DFT results

Q: What does r2SCAN+D3(BJ) give for monoclinic cupric fluoride(010) (4.6-Å-thick slab)?
A: The density of states within about 0.2 eV of the Fermi energy is 0.843 states/eV per atom.